Heusler Ni2NbGa (Fm-3m), temperature: 1600 | PET-MAD, by classical dynamics | mean linear thermal expansion coefficient from 300 to 1600 K by molecular dynamics with a universal interatomic potential 12.5 10⁻⁶/K